Computed values

* P₂Sc₃ in Pnma, (0 1 0)-oriented surface, slab thickness = 5.6 Å: HSE06 hybrid DFT (remark: doubtful: it includes the strain energy of another functional's geometry) γ_surf 1.7 J/m²